Simulation summary

Q: What does HISS give for InAlB4N6 [P3m1]?
A: The calculated widest band gap in the vicinity of the Fermi level is 1.686 eV and the calculated electronic gap between occupied and empty levels is 1.686 eV.

Q: What does HSE06 give for a Hf_Ta center (site 1 of 2) in Ti₂TaNbC₂ [P3m1, trigonal] (12.5% Hf-doped)?
A: The near-Fermi-level density of states (DOS, window half-width ≈ 0.4 eV) is 0.535 states/eV per atom.

Q: What does r2SCAN give for YOBr [P4/nmm, tetragonal]?
A: The energy at which optical absorption first reaches 10 per micrometre is 5.801 eV, the optical reflectance for 589 nm light is 11.96 %, the RI at 589 nm is 2.057, the Im(ñ) at 589 nm is 0.000, the RI at 193 nm is 3.157 and the Im(ñ) at 193 nm is 0.852.

Q: What does BLYP give for the (010) surface plane of YNbO₄ [P2/c, monoclinic] (t_film = 10.8 Å)?
A: The IP is 6.71 eV.

Task: estimate the r2SCAN+SOC result for a Sb_Sn center (next to 3 Ni and 3 Pd) in PdAuNiSn₂ [P3m1, trigonal] (1 of 12 replaced) (remark: doubtful: it includes the strain energy of another functional's geometry).
Answer: substitutional energy 0.36 eV

Task: estimate the LDA result for the (110) surface plane of NiZnAl₄ [I4₁/amd, tetragonal] (t_film = 10.2 Å) (remark: doubtful: it includes the strain energy of another functional's geometry).
Answer: surface energy 1.52 J m-2

Task: estimate the EAM (force field) result for TiCoAl₄ [Amm2, orthorhombic].
Answer: bulk modulus 84 GPa

Q: What does r2SCAN give for a neutral Mo vacancy in Ta3Mo [Fm-3m] (32-atom cell, Ta-rich)?
A: The defect formation enthalpy ΔHf is 3.61 eV.

Task: estimate the r2SCAN result for W substituting for Pd in PdAl2 [Fm-3m] (1 in 16) (remark: doubtful).
Answer: near-Fermi-level density of states (DOS, window half-width ≈ 0.4 eV) 0.359 states/eV per atom

Q: What does PBEsol give for RhCuNi₂Pd₂ [I4mm, tetragonal]?
A: The volume is 12.5 Å^3/atom.

Task: estimate the PBEsol result for the (101) surface of PdTl2 [I4/mcm] (10.9 Å film) (remark: doubtful).
Answer: near-Fermi-level density of states (DOS, window half-width ≈ 0.2 eV) 0.496 states/eV per atom

Task: estimate the LDA result for the (100) surface plane of TaMo [P4/nmm, tetragonal] (t_film = 9.6 Å).
Answer: vacuum work function 3.53 eV

Task: estimate the PBEsol result for the (100) surface plane of BaAg₂Ge₂ [I4/mmm, tetragonal] (t_film = 4.6 Å).
Answer: surface energy 0.86 J m-2

Q: What does MACE-MPA-0 (machine-learned potential) give for Hg2Zn2S3Se [Cm]?
A: The bulk modulus is 54 GPa.

Task: estimate the r2SCAN result for a Si_Ge center in Sc₈Ge₃BiTe₄ [R3̄m, rhombohedral] (1 of 6 replaced).
Answer: substitutional energy 0.43 eV

Q: What does vdW-DF-cx give for V₉Mo [C2/m, monoclinic]?
A: The near-Fermi-level density of states (DOS, window half-width ≈ 0.4 eV) is 1.480 states/eV per atom.

Task: estimate the HSE06 result for the (100) surface plane of YMn₂PN [Cmcm, orthorhombic] (t_film = 3.6 Å) (remark: doubtful: it includes the strain energy of another functional's geometry).
Answer: surface energy 0.84 J m-2

Task: estimate the r2SCAN+D3(BJ) result for Sb substituting for P in Y2VPO8 [I-4m2] (1 in 4).
Answer: calculated widest band gap in the vicinity of the Fermi level 3.595 eV and calculated electronic gap between occupied and empty levels 3.595 eV

Task: estimate the AM05 result for a Sn_Ca center in Ca₂CuO₃ [Immm, orthorhombic] (1 of 10 replaced) (remark: doubtful: it includes the strain energy of another functional's geometry).
Answer: substitutional energy 4.49 eV

Task: estimate the r2SCAN result for a Va_Li⁰ center in LiSr₂RuO₆ [Fm3̄m, cubic] (supercell of 40 atoms).
Answer: average outward movement of the atoms coordinating the defect site 0.036 Å and maximum host-atom displacement Δr_max 0.036 Å

Q: What does HSE06 give for Pb substituting for Sn in SnGeSi10 [Pmm2] (1 in 4)?
A: The calculated widest band gap in the vicinity of the Fermi level is 0.728 eV and the calculated electronic gap between occupied and empty levels is 0.728 eV.

Task: estimate the r2SCAN result for the (110) surface plane of WMo₉ [P4/mmm, tetragonal] (t_film = 8.9 Å).
Answer: average distance from each atom to its closest neighbor 2.649 Å, extent of the slab's atomic coordinates along the surface normal 6.563 Å and min. internuclear distance 2.644 Å

Q: What does SOGGA give for a neutral Bi vacancy in YCu2Bi2Te2O4 [I4/mmm] (33-atom cell, from the pure elements) (remark: doubtful: it includes the strain energy of another functional's geometry)?
A: The defect formation enthalpy ΔHf is 4.80 eV.

Task: estimate the AM05 result for the (100) surface plane of GaAl₄PAs₄ [Imm2, orthorhombic] (t_film = 8.0 Å) (remark: doubtful: it includes the strain energy of another functional's geometry).
Answer: surface energy 0.77 J m-2

Task: estimate the PET-OMAD-S (machine-learned potential) result for CsCdBiBr₆ [P312, trigonal].
Answer: Hill shear modulus 4.63 GPa, E_Hill 12.32 GPa, C11 21.90 GPa, C12 12.64 GPa, C13 6.46 GPa and C33 16.86 GPa

Q: What does SevenNet-l3i5 (machine-learned potential) give for Ba substituting for Ca (site 2 of 3) in SrCa3Hf4O12 [Pm] (1 in 6)?
A: The substitutional energy is 0.69 eV.

Task: estimate the r2SCAN result for the (010) surface of In4NP2As [Cm] (8.0 Å film).
Answer: electron affinity (EA) 4.30 eV

Q: What does SOGGA11 give for a Va_Zn⁰ center (site 1 of 3) in Pt₂Cu₃Zn₃ [Pmmm, orthorhombic] (vs. pure elements, 32 atoms/cell) (remark: doubtful: it includes the strain energy of another functional's geometry)?
A: The defect formation enthalpy ΔHf is 1.12 eV.

Task: estimate the r2SCANh result for PbSn3S4 [Pm].
Answer: calculated Eg 0.99 eV

Task: estimate the HISS result for ZrNiGe [Pnma, orthorhombic].
Answer: near-Fermi-level density of states (DOS, window half-width ≈ 0.4 eV) 0.206 states/eV per atom

Task: estimate the HSE06 result for Hf₂Zr₃Ti₅Zn₁₀ [I4mm, tetragonal].
Answer: calculated Eg 0.00 eV

Task: estimate the TM result for a neutral Si vacancy (next to 1 Ge, 4 Si, 1 Ta and 4 W) in TaWGeSi3 [P4mm] (24-atom cell).
Answer: near-Fermi-level density of states (DOS, window half-width ≈ 0.4 eV) 0.355 states/eV per atom